Task: estimate the rVV10 result for a 2D slab of MoPtS3Se (space group Pm) (3 ML) (remark: doubtful).
Answer: IP 5.6 eV

Q: What does HSEsol give for Sn3GeO8 (space group Pmmm)?
A: The computed widest gap in the density of states around EF is 2.451 eV and the computed E_LUMO − E_HOMO is 2.451 eV.

Task: estimate the PET-MAD-S 1.6 (machine-learned potential) result for Au4Pb2As2PSb (space group Cm).
Answer: atomic volume 25 Å³ per atom

Q: What does PBEsol+D3(BJ) give for Al_Si in zinc silicon nitride (space group R3m) (1 of 7 replaced) (remark: doubtful)?
A: The net spin magnetic moment per cell is 0.060 Bohr magnetons and the largest on-site spin moment is 0.012 Bohr magnetons.

Task: estimate the DFT-r2SCAN result for Sb_Ta in TaWO4 (space group P-6m2) (1 of 4 replaced).
Answer: average DOS within approximately ±0.4 eV of the Fermi level 0.207 states/eV per atom

Task: estimate the PBE+D3(BJ) result for HfSnCl8 (space group P2).
Answer: formation energy -1.5 eV/atom

Task: estimate the HSE06@PBE result for a sheet of α-MgCl2 (space group R-3m) (4 layers).
Answer: computed direct gap Eg,dir 7.085 eV
In the lab, bulk MgCl2 (R-3m) shows a band gap of 9.2 eV.

Task: estimate the HSE06@PBE result for a film, in (110) orientation, of mercuric sulfide (roughly 10 Å in thickness, outermost S sites occupied by Te).
Answer: computed direct gap Eg,dir 0.856 eV